Simulation summary

With optB88-vdW, we obtain for Ba4Ge3S9Cl2 (P63) a lattice constant a of 9.835 Å and a cell parameter along the c axis of 12.079 Å. In the lab, it shows a = 9.82, c = 12.054 Å (hexagonal).
Calculations on A15 trivanadium silicide (#223) with revPBE+D3 yield a lattice constant a of 4.597 Å. In experiments on V3Si (Pm-3n), a = 4.712 Å.